First-principles data

## CrGeTe3 (chromium germanium tritelluride) [R-3, #148]
r2SCAN+rVV10 results
monolayer electron affinity χ: 4.47 eV
net magnetisation M of the isolated layer: 3 μB per formula unit
out-of-plane distance between a layer's outermost nuclei: 3.46 Å
relaxation strain of the exfoliated layer: -0.3 %
stacking period per layer in the parent crystal: 6.92 Å
shortest distance between atoms in adjacent layers: 4.11 Å

## Mg2In2Te5 [P-3m1, #164]
r2SCAN+rVV10 results
monolayer electron affinity χ: 3.80 eV
out-of-plane distance between a layer's outermost nuclei: 14.40 Å
relaxation strain of the exfoliated layer: 0.0 %
stacking period per layer in the parent crystal: 17.79 Å
shortest distance between atoms in adjacent layers: 4.21 Å